First-principles data

Q: What does PBEsol give for omega-phase FeCu$_{2}$Al$_{7}$?
A: The high-energy cut-off of the phonon spectrum is 53 meV.

Q: What does r2SCAN + spin-orbit coupling give for holes in NaSn(C$_{2}$O$_{4}$)F·H$_{2}$O (P$\bar{1}$)?
A: The Seebeck coefficient at 600 K and a carrier concentration of 1e+18 cm⁻³ is 696 μV/K, the Seebeck coefficient at 600 K and a carrier concentration of 1e+19 cm⁻³ is 498 μV/K, the Seebeck coefficient at 600 K and a carrier concentration of 1e+20 cm⁻³ is 301 μV/K and the Seebeck coefficient at 600 K and a carrier concentration of 1e+21 cm⁻³ is 110 μV/K.

Task: estimate the r2SCAN+U result for MgFeV(P$_{2}$O$_{7}$)$_{2}$ (P1) (at 600 K).
Answer: frequency at which the normalised accumulated lattice thermal conductivity for 100 nm crystallites reaches 50% 66 cm^-1 and frequency at which the normalised accumulated lattice thermal conductivity for 100 nm crystallites reaches 90% 276 cm^-1

Q: What does r2SCAN and r2SCAN+rVV10 give for In$_{3}$AsSe$_{3}$ (Pmn2$_{1}$)?
A: The optical permittivity ε$_{opt}$ is 7.93, the ionic permittivity is 4.43, the index of refraction is 2.82, the birefringence δ is 0.062, the normal-incidence reflectivity from ε$_{∞}$ is 0.227 and the α$_{el}$ is 34.0 Å³ per formula unit.

Task: estimate the r2SCAN+rVV10 result for YAlTe$_{2}$ (Pm) (at 300 K).
Answer: 50% quantile of the κ$_{L}$-weighted phonon frequency distribution 58 cm^-1 and 90% quantile of the κ$_{L}$-weighted phonon frequency distribution 114 cm^-1

Q: What does r2SCAN+rVV10 give for Cs$_{2}$UO$_{2}$Br$_{4}$ (P2$_{1}$/c)?
A: The high-frequency edge of the phonon DOS is 932 cm^-1, the frequency of the highest longitudinal optical (LO) mode at the Γ point is 932 cm^-1, the mean phonon frequency is 158 cm^-1, the Debye temperature θ$_{D}$ from the average phonon frequency is 303 K, the maximum phonon gap width Δω$_{max}$ is 569 cm^-1 and the zero-point energy (ZPE) is 29.3 meV per atom.

Task: estimate the HSE06 + spin-orbit coupling result for hexagonal Rb3Sb (P63/mmc).
Answer: n$_{i}$ at 600 K 3.1e+17 cm^-3 and n$_{i}$ at 900 K 3.6e+18 cm^-3

Task: estimate the r2SCAN+U result for MnGeTeO6 (P-31c) (remark: without LO-TO splitting).
Answer: top zone-centre optical mode 736 cm^-1

Task: estimate the r2SCAN+rVV10 and r2SCAN result for the thallium mercury tin telluride Tl2HgSnTe4 (#121) (remark: signs depend on the cell's orientation).
Answer: piezoelectric matrix element d$_{14}$ (strain-charge form) 9.7 pC/N and piezoelectric matrix element d$_{36}$ (strain-charge form) 10.2 pC/N

Task: estimate the r2SCAN+rVV10 result for SiSe$_{2}$ (I$\bar{4}$2d) (at 300 K).
Answer: frequency at which the normalised accumulated lattice thermal conductivity for 100 nm crystallites reaches 50% 62 cm^-1 and frequency at which the normalised accumulated lattice thermal conductivity for 100 nm crystallites reaches 90% 158 cm^-1

Q: What does r2SCAN give for Hg2ZnS3 (Cmc21)?
A: The optical permittivity ε$_{opt}$ is 7.67, the ionic permittivity is 7.90, the index of refraction is 2.77, the birefringence δ is 0.027, the normal-incidence reflectivity from ε$_{∞}$ is 0.220 and the α$_{el}$ is 23.3 Å³ per formula unit.

Q: What does r2SCAN+U give for CaLaFeTiO$_{6}$ (Pc)?
A: The theoretical band gap E$_{g}$ is 2.54 eV.